{"compound": "ordered Ga0.25Al0.75P0.75As0.25", "space_group": "P3m1", "system": "(11-20) surface, 5.8 Å film", "method": "HISS", "computed band gap [eV]": 2.1}
{"compound": "ZrSe2Cl2", "space_group": "C2/m", "system": "two-dimensional crystal, 1 layer", "method": "GLLB-SC", "computed band gap [eV]": 2.7}